DFT results

clean TiN(100) surface after addition of 5.6 Cl/nm², recoil ejection of TiCl from the surface, single trajectory, recoil energy 8.294 eV, whole TiCl group kicked along the outward surface normal, 5 Ti–N bonds to the surface, group's Ti atom 2.25 Å below the topmost atom, 0.71 nm² cell, 0 K; r2SCAN molecular dynamics; rise of the TiCl (at 13.46 fs): 0.580 Å; rise of the TiCl (at 24.62 fs): 1.01 Å; rise of the TiCl (at 39.5 fs): 1.50 Å; rise of the TiCl (at 59.07 fs): 2.00 Å; rise of the TiCl (at 87.14 fs): 2.55 Å; rise of the TiCl (at 118.01 fs): 3.02 Å